Computed values

Within MACE-MPA-0 (machine-learned potential), InHf3O in Cmcm, orthorhombic (-3% (001) biaxial strain) is found to have an energy difference ΔE with respect to the unstrained lattice of 22.41 meV atom⁻¹ and an average in-plane normal stress (+ tensile, − compressive) of -7.284 GPa.

Within vdW-DF-C09, C12H10Br2ZnN2O4 in P-1, triclinic is found to have a CBM effective mass of 2.32 m0.

AlSiTaO6 in P42nm was studied in MACE-MPA-0 (machine-learned potential), where its K0 equals 227 GPa.

TiZrGe2O8 in I-4, tetragonal (+1.2% (001) biaxial strain) was studied in HSE (remark: doubtful), where its CBM effective mass equals 9.13 m0.

Ba2PBr in R-3m was studied in HSE, where its formation energy from the elements equals -1.78 eV atom⁻¹.

Within AM05, neptunium in P4/nmm, tetragonal (+3% biaxial (001) strain at constant perpendicular cell length) (remark: doubtful) is found to have a ⟨vF⟩ of 1.757 10⁵ m/s.

Within MACE-MPA-0 (machine-learned potential), CdHg3Zn4Se8 in P3m1 (-0.8% biaxial strain in the (10-10) plane) is found to have a V/N of 26.9 A^3/atom.

Mo2Mn5 in I4/mmm, tetragonal was studied in GGA-PBEsol (remark: doubtful), where its density of states N(E) averaged over approximately EF ± 0.2 eV equals 1.258 states/eV per atom, its spin polarisation near the Fermi level equals 48.77 %, its arithmetic mean of the Voigt and Reuss shear moduli equals 73.57 GPa, its Hill Young's modulus EH equals 190.6 GPa, its elastic tensor component C11 equals 183.9 GPa and its elastic tensor component C12 equals 100.1 GPa.